Calculated properties

compound	symmetry	system	theory	remark	result
amorphous SiO2 with 4.1 OH groups per square nanometer	-	reaction O-H* + Si(OEt)4 → O-Si(OEt)3* + EtOH (first ligand exchange), 1.45 nm² surface cell	r²SCAN+rVV10	not checked against measurements; one patch of a glass that a learned potential made	adsorption energy before reaction (negative if bound) -1.52 eV; reaction energy (from the separated reactants to the separated products) -0.92 eV; reaction energy (from the separated reactants to the separated products, at the best site found) -1.05 eV; reaction energy (from the separated reactants to the adsorbed products, before desorption) -1.51 eV; desorption energy of the gaseous product 0.59 eV
B-doped monoclinic HfO2 (P21/c) with B on 12.5% of cation sites and charge-compensating vacancies on 3.12% of O sites	-	fully relaxed Hf28B4O62 supercell, one special quasi-random structure	DFT-LDA	not checked against measurements	mean optical permittivity 4.65
amorphous-phase In2O3	-	O atom (bonded to 3 In; 3.48 Å from the defect) at interstitial H (charge +1; as a hydroxyl; nearest metals In at 2.6 Å, In at 2.6 Å, In at 2.8 Å, In at 2.8 Å and In at 3.5 Å)	r2SCAN meta-GGA	not checked against measurements; a learned potential made the glass; without the cell's charged background, about 0.2 eV higher per unit of positive charge; with the core hole its sign may differ	initial-state O 1s binding-energy shift (relative to its element's mean in the defect-free film) -0.02 eV; initial-state O 1s binding-energy shift (relative to the same atom without the defect) 0.08 eV
bare W(110)	-	bis(cyclopentadienyl)dimethylhafnium adsorbed on a full inhibitor layer of 3-hexyne (bound by hexyne → C6H9* + ½ H2; 3.4 per nm²), 1.48 nm² cell	transition-state theory on r²SCAN+rVV10	not checked against measurements; with estimated vibrations	Arrhenius activation energy of molecular desorption (250 °C) 0.52 eV; log10 of the prefactor of molecular desorption in s⁻¹ (250 °C) 17.8; log10 of the rate constant of molecular desorption in s⁻¹ (150 °C) 11.6; log10 of the rate constant of molecular desorption in s⁻¹ (250 °C) 12.8
dissociation of adsorbed SiF3I into adsorbed SiF3 and adsorbed I on the Ru/Si-terminated (110) surface of CsCl-type RuSi	-	-	rev-vdW-DF2	this method missed its lab check	activation barrier from the adsorbed reactant 0.27 eV; energy of the transition state relative to the gas-phase reactant -0.25 eV
amorphous-phase InGaZnO4	-	O atom (bonded to 2 In and 1 Zn; 2.87 Å from the defect) at interstitial H (charge -1; as H on metal; nearest metals Zn at 1.8 Å, In at 1.8 Å, In at 2.6 Å, In at 3.2 Å and Ga at 3.3 Å)	HSE06 on r²SCAN geometries	such values missed their lab check; a learned potential made the glass; usually not the lowest form at this charge; includes a lasting rearrangement of the glass	quadrupole coupling C_Q of ¹⁷O 4.20 MHz
anatase-type TiO2 containing 2 interstitial H and 1 Ti-site Ca for every 8 formula units	-	relaxed to zero stress, lowest-energy configuration sampled, SG P1	r²SCAN+rVV10	not checked against measurements	mean bond length of Ti 1.931 Å; effective coordination number of Ti 5.5; mean bond length of Ca 2.307 Å; effective coordination number of Ca 5.8; mean bond length of H 0.976 Å; effective coordination number of H 1
bare Cu(111)	-	reaction Ru(EtCp)2 → Ru(EtCp)* + EtCp* (Ru(EtCp)2 = bis(ethylcyclopentadienyl)ruthenium) at a full inhibitor layer of pyridine (bound by pyridine → C5H4N* + ½ H2; 4.7 per nm²), 1.48 nm² cell, gas at 10 Pa	transition-state theory on rev-vdW-DF2//r²SCAN+rVV10	not checked against measurements; a surface atom is drawn up, over an unknown barrier; from a constrained structure, not a true saddle; the final products' energy is unknown; with estimated vibrations	log10 of the net rate per site in s⁻¹, ignoring competing reactions (150 °C) -42.4; log10 of the net rate per site in s⁻¹, ignoring competing reactions (250 °C) -34.4; log10 of the net rate per site in s⁻¹, ignoring competing reactions (350 °C) -28.9
t-HfO2 (101) slab in vacuum (P42/nmc, 2 cation layers)	-	Miller indices referred to a 3.6 × 3.6 × 5.2 Å cell, clean surface	r²SCAN+rVV10	not checked against measurements; the k-mesh can miss a band edge	ionisation energy (mean of both faces) 7.17 eV; electron affinity (mean of both faces) 2.20 eV; calculated band gap (counting any surface states) 5.0 eV
thermal ALD of Ru on Ru(10-15) from Ru(C2H5)Cp(CO)2, then O3, then H2	-	doses: 10 Pa for 2 s then 100 Pa for 10 s then 100 Pa for 10 s, with 5 s purges	a mean-field microkinetic model on RPBE//rev-vdW-DF2 (worse than guessing on published processes)	this model missed its lab check; every site acts as a step edge in the model; the precursor already loosens a ligand as it lands; the model has no sink for the precursor's carbon, so any that stays limits growth	lowest temperature of the ALD window (scanned from 50 to 400 °C) 150 °C
single Sn atom on freestanding 1H-WS2 monolayer with one S vacancy in the top S layer	-	-	RPBE on r²SCAN+rVV10 geometries	not checked against measurements; assumes that the spin changes freely	barrier to pass through the sheet from where it lands (from above) 8.12 eV; barrier to pass through the sheet from where it lands (from below) 6.45 eV
Ir	Fm-3m	As on Ir's site at the top of the slip by 1/6[11-2] on (111)	r2SCAN meta-GGA	-	Bader charge of As (on the site nearest the fault plane) 0.33 e; distance from As to its nearest atom (on the site nearest the fault plane) 2.644 Å; Bader charge of As (far from the fault) 0.35 e; distance from As to its nearest atom (far from the fault) 2.726 Å; relaxation volume (far from the fault) 1.3 Å³
the reaction Cu(hfac)(vtms)(g) + 3 [Al(CH3)2Cl]2(g) → CuAl2(s) + Al(hfac)(CH3)2(g) + 3 Al(CH3)Cl2(g) + vtms(g) + 7/3 CH3CCH(g) + 35/6 H2(g)	-	hfac: hexafluoroacetylacetonate, vtms: vinyltrimethylsilane, SiC5H12	ωB97M(2) with measured sublimation enthalpies and rev-vdW-DF2's formation energy of the solid	the same calculation in ωB97M-V missed its lab check	reaction enthalpy at 298 K 8.54 eV
CNH2* dissociation to NH2* + C* on C49-TiSi2(021) (Si termination, a < c < b setting)	-	-	harmonic transition-state theory on optB88-vdW//rev-vdW-DF2	the same calculation in rev-vdW-DF2 missed its lab check on barriers	log10 of the forward rate constant in s⁻¹ (200 °C) 9.2; log10 of the forward rate constant in s⁻¹ (300 °C) 9.9; log10 of the forward rate constant in s⁻¹ (400 °C) 10.5; log10 of the backward rate constant in s⁻¹ (300 °C, per site at unit coverages) -4.8
non-crystalline In–Ga–Zn oxide with [In]:[Ga]:[Zn] = 5:1:3	-	Zn atom (bonded to 4 O; to 5 O without the defect; 2.54 Å from the defect) at an O vacancy holding one H (charge +1; as H on metal; the missing O was bonded to 2 In, 1 Ga and 1 Zn; nearest metals In at 2.0 Å, In at 2.2 Å, Zn at 2.5 Å, Ga at 2.8 Å and Zn at 3.6 Å)	r2SCAN meta-GGA	not checked against measurements; a learned potential made the glass; the structure isn't a minimum in HSE06; without the cell's charged background, about 0.2 eV higher per unit of positive charge; with the core hole its sign may differ	initial-state Zn 1s binding-energy shift (relative to its element's mean in the defect-free film) -0.05 eV; initial-state Zn 1s binding-energy shift (relative to the same atom without the defect) 0.22 eV
HCl/Si(100)-(2×1)-F (one F bonded to each dimer atom)	-	0.85 intact molecules per nm²	RPA@PBEsol//r²SCAN+rVV10	not checked against measurements	adsorption energy (negative if bound) -0.12 eV